{"formula": "VMo2", "sg": "Cmcm", "xc": "AM05", "electronic density of states near the Fermi level (within about 0.2 eV) [states/eV per atom]": 0.571}
{"formula": "HfTa3C2As2", "sg": "P3m1", "xc": "r²SCAN", "electronic density of states near the Fermi level (within about 0.2 eV) [states/eV per atom]": 0.235}
{"formula": "Ba2As", "sg": "Fm-3m", "xc": "r2SCAN+D3(BJ)", "electronic density of states near the Fermi level (within about 0.2 eV) [states/eV per atom]": 0.613, "mean carrier speed at the Fermi energy [10⁵ m/s]": 4.088, "intraband plasma frequency ωp (isotropic average) [eV]": 2.731, "mean ρ0 × λ over crystal directions [10⁻¹⁶ Ω m²]": 30.81}
{"formula": "IrRu2", "sg": "I4/mmm", "xc": "HSE", "electronic density of states near the Fermi level (within about 0.2 eV) [states/eV per atom]": 0.726, "mean carrier speed at the Fermi energy [10⁵ m/s]": 7.167}
{"formula": "Be2PbS3", "sg": "P-3m1", "xc": "LDA", "electronic density of states near the Fermi level (within about 0.2 eV) [states/eV per atom]": 0.103}
{"formula": "cobalt diboride (CoB2)", "sg": "P6_3/mmc", "case": "cell parameters taken from RuB2", "xc": "HSE", "electronic density of states near the Fermi level (within about 0.2 eV) [states/eV per atom]": 0.370}
{"formula": "InGaSe2", "sg": "R3m", "xc": "r²SCAN", "electronic density of states near the Fermi level (within about 0.2 eV) [states/eV per atom]": 0.124, "isotropic shear modulus μ (Hill approximation) [GPa]": 15.60, "Young's modulus (Voigt–Reuss–Hill average) [GPa]": 39.64, "second-order elastic constant C11 [GPa]": 75.62, "second-order elastic constant C12 [GPa]": 38.53, "second-order elastic constant C13 [GPa]": 16.90}
{"formula": "La2Rh4FeNiB2", "sg": "I4/mmm", "xc": "rev-vdW-DF2", "electronic density of states near the Fermi level (within about 0.2 eV) [states/eV per atom]": 0.569, "spin polarization P close to the Fermi level [%]": -84.57, "largest atomic spin magnetic moment [μ_B]": 1.727}
{"formula": "Mg7Sb", "sg": "P-6m2", "xc": "HSE", "electronic density of states near the Fermi level (within about 0.2 eV) [states/eV per atom]": 0.303}
{"formula": "Ir7Rh", "sg": "Fm-3m", "xc": "LDA", "electronic density of states near the Fermi level (within about 0.2 eV) [states/eV per atom]": 0.977}
{"formula": "Ti6In2C", "sg": "P4/mmm", "xc": "GGA-PBEsol", "electronic density of states near the Fermi level (within about 0.2 eV) [states/eV per atom]": 1.146, "isotropic shear modulus μ (Hill approximation) [GPa]": 75.44, "Young's modulus (Voigt–Reuss–Hill average) [GPa]": 190.7, "second-order elastic constant C11 [GPa]": 241.0, "second-order elastic constant C12 [GPa]": 85.07, "second-order elastic constant C13 [GPa]": 96.56}
{"formula": "ordered Ta1.5Nb2.5Au", "sg": "Amm2", "case": "at a pressure of 4 GPa", "xc": "r²SCAN", "electronic density of states near the Fermi level (within about 0.2 eV) [states/eV per atom]": 0.865}
{"formula": "Mo3Al", "sg": "Cmcm", "xc": "GGA-PBEsol", "electronic density of states near the Fermi level (within about 0.2 eV) [states/eV per atom]": 0.907, "isotropic shear modulus μ (Hill approximation) [GPa]": 63.43, "Young's modulus (Voigt–Reuss–Hill average) [GPa]": 173.9, "Voigt-Reuss-Hill Poisson ratio ν_VRH": 0.371, "longitudinal wave velocity of the polycrystalline aggregate [km/s]": 5.977, "transverse elastic wave velocity in the polycrystal [km/s]": 2.705}
{"formula": "Co2HfGa", "sg": "P4/mmm", "case": "+1.5% isotropic strain within the (001) plane", "xc": "WC", "electronic density of states near the Fermi level (within about 0.2 eV) [states/eV per atom]": 0.897, "mean carrier speed at the Fermi energy [10⁵ m/s]": 2.433}
{"formula": "MgPd5", "sg": "Cmmm", "xc": "HISS", "electronic density of states near the Fermi level (within about 0.2 eV) [states/eV per atom]": 0.523}
{"formula": "V2Al3", "sg": "C2/m", "xc": "TASK", "electronic density of states near the Fermi level (within about 0.2 eV) [states/eV per atom]": 0.309}
{"formula": "ZnZrRuRh", "sg": "F-43m", "xc": "rSCAN", "electronic density of states near the Fermi level (within about 0.2 eV) [states/eV per atom]": 0.651, "mean carrier speed at the Fermi energy [10⁵ m/s]": 4.485}
{"formula": "Cd3In", "sg": "Pm-3m", "xc": "GGA-PBEsol", "electronic density of states near the Fermi level (within about 0.2 eV) [states/eV per atom]": 0.323, "mean carrier speed at the Fermi energy [10⁵ m/s]": 13.76, "intraband plasma frequency ωp (isotropic average) [eV]": 9.508, "mean ρ0 × λ over crystal directions [10⁻¹⁶ Ω m²]": 8.325}
{"formula": "LaAgSb", "sg": "P-6m2", "xc": "LDA (VWN)", "electronic density of states near the Fermi level (within about 0.2 eV) [states/eV per atom]": 0.830, "mean carrier speed at the Fermi energy [10⁵ m/s]": 3.134}
{"formula": "MgPt2Ga", "sg": "P4/mmm", "xc": "N12-SX", "electronic density of states near the Fermi level (within about 0.2 eV) [states/eV per atom]": 0.189}
{"formula": "Ga2Al2N3As", "sg": "P3m1", "case": "+3% isotropic strain within the (0001) plane", "xc": "rMS-RPBEl", "electronic density of states near the Fermi level (within about 0.2 eV) [states/eV per atom]": 0.083, "strain-induced change in total energy [meV/atom]": 16.64, "⟨σ∥⟩ (tension positive) [GPa]": 5.885}
{"formula": "ZrTe2S", "sg": "P2_1/m", "xc": "vdW-DF-cx", "electronic density of states near the Fermi level (within about 0.2 eV) [states/eV per atom]": 0.200}
{"formula": "Hf3TiCN3", "sg": "Immm", "xc": "rev-vdW-DF2", "electronic density of states near the Fermi level (within about 0.2 eV) [states/eV per atom]": 0.305}
{"formula": "HfVCSi", "sg": "Pmn2_1", "case": "cell parameters taken from HfTiCSi", "xc": "v2-sregTM", "electronic density of states near the Fermi level (within about 0.2 eV) [states/eV per atom]": 0.644}